With r2SCAN, we obtain for tetragonal La2Ni2Ga [P4/mbm] a reflectance (450 nm) of 57 %, a reflectance (550 nm) of 57 %, a reflectance (633 nm) of 56 % and a reflectance (650 nm) of 56 %.
With r2SCAN, we obtain for tetragonal ZrTaNb [I4mm] a reflectance (450 nm) of 49 %, a reflectance (550 nm) of 55 %, a reflectance (633 nm) of 61 % and a reflectance (650 nm) of 63 %.
With r2SCAN, we obtain for hexagonal Sc3Rh2In4 [P-6] a reflectance (450 nm) of 49 %, a reflectance (550 nm) of 51 %, a reflectance (633 nm) of 51 % and a reflectance (650 nm) of 52 %.
Calculations on MgAgAs-type YAuPb with r2SCAN yield a reflectance (450 nm) of 53 %, a reflectance (550 nm) of 57 %, a reflectance (633 nm) of 57 % and a reflectance (650 nm) of 57 %.
With r2SCAN, we obtain for tetragonal PrNi2Si2 [I4/mmm] a reflectance (450 nm) of 38 %, a reflectance (550 nm) of 33 %, a reflectance (633 nm) of 42 % and a reflectance (650 nm) of 44 %.
With r2SCAN, we obtain for hexagonal CaNi3B2 [P6/mmm] a reflectance (450 nm) of 54 %, a reflectance (550 nm) of 61 %, a reflectance (633 nm) of 60 % and a reflectance (650 nm) of 60 %.
With r2SCAN, we obtain for tetragonal Pt2CuSn [I4/mmm] a reflectance (450 nm) of 47 %, a reflectance (550 nm) of 47 %, a reflectance (633 nm) of 51 % and a reflectance (650 nm) of 52 %.
Calculations on orthorhombic Mg3NiIn [Pmma] with r2SCAN yield a reflectance (450 nm) of 72 %, a reflectance (550 nm) of 70 %, a reflectance (633 nm) of 68 % and a reflectance (650 nm) of 69 %.
Calculations on tetragonal Sn5PSe4 [I4/mmm] with r2SCAN+rVV10 yield a reflectance (450 nm) of 68 %, a reflectance (550 nm) of 66 %, a reflectance (633 nm) of 61 % and a reflectance (650 nm) of 60 %.
Calculations on tetragonal FePd [P4/nmm] with r2SCAN yield a reflectance (450 nm) of 59 %, a reflectance (550 nm) of 59 %, a reflectance (633 nm) of 61 % and a reflectance (650 nm) of 62 %.
Calculations on Sr2Pd3ZnGe4 [P-4m2] with r2SCAN yield a reflectance (450 nm) of 46 %, a reflectance (550 nm) of 58 %, a reflectance (633 nm) of 64 % and a reflectance (650 nm) of 65 %.
Calculations on monoclinic ordered AgGa0.25Al0.75 [C2/m] with r2SCAN yield a reflectance (450 nm) of 75 %, a reflectance (550 nm) of 75 %, a reflectance (633 nm) of 77 % and a reflectance (650 nm) of 77 %.
With r2SCAN, we obtain for monoclinic ordered Mg0.5Zn0.5Zr [Cm] a reflectance (450 nm) of 53 %, a reflectance (550 nm) of 57 %, a reflectance (633 nm) of 57 % and a reflectance (650 nm) of 56 %.
Calculations on LaFeGa3 [Pm-3m] with r2SCAN yield a reflectance (450 nm) of 46 %, a reflectance (550 nm) of 48 %, a reflectance (633 nm) of 52 % and a reflectance (650 nm) of 53 %.
Calculations on rhombohedral Ca4ZnIn2 [R-3m] with r2SCAN yield a reflectance (450 nm) of 54 %, a reflectance (550 nm) of 52 %, a reflectance (633 nm) of 47 % and a reflectance (650 nm) of 47 %.
Calculations on tetragonal Y2Ni4PtGe3 [P-4m2] with r2SCAN yield a reflectance (450 nm) of 48 %, a reflectance (550 nm) of 53 %, a reflectance (633 nm) of 58 % and a reflectance (650 nm) of 57 %.
Calculations on tetragonal Y2Au4Ga3Ge [P-4m2] with r2SCAN yield a reflectance (450 nm) of 49 %, a reflectance (550 nm) of 55 %, a reflectance (633 nm) of 60 % and a reflectance (650 nm) of 61 %.
With r2SCAN, we obtain for BaRuGe2 [P21/m] a reflectance (450 nm) of 45 %, a reflectance (550 nm) of 48 %, a reflectance (633 nm) of 49 % and a reflectance (650 nm) of 48 %.
With r2SCAN, we obtain for orthorhombic LaNi6Ga6 [Immm] a reflectance (450 nm) of 47 %, a reflectance (550 nm) of 50 %, a reflectance (633 nm) of 57 % and a reflectance (650 nm) of 59 %.
Calculations on YbPd2Ge2 [I4/mmm] with r2SCAN yield a reflectance (450 nm) of 37 %, a reflectance (550 nm) of 54 %, a reflectance (633 nm) of 58 % and a reflectance (650 nm) of 60 %.
Calculations on TiTaW6 [P4/mmm] with r2SCAN yield a reflectance (450 nm) of 51 %, a reflectance (550 nm) of 54 %, a reflectance (633 nm) of 57 % and a reflectance (650 nm) of 58 %.
Calculations on hexagonal MgRh3B [P63/mmc] with r2SCAN yield a reflectance (450 nm) of 60 %, a reflectance (550 nm) of 63 %, a reflectance (633 nm) of 63 % and a reflectance (650 nm) of 62 %.
With r2SCAN, we obtain for tetragonal Cu3GaSe4 [I-42m] a reflectance (450 nm) of 16 %, a reflectance (550 nm) of 8 %, a reflectance (633 nm) of 8 % and a reflectance (650 nm) of 18 %.
Calculations on trigonal Np2AsON [P3m1] with r2SCAN yield a reflectance (450 nm) of 33 %, a reflectance (550 nm) of 38 %, a reflectance (633 nm) of 44 % and a reflectance (650 nm) of 44 %.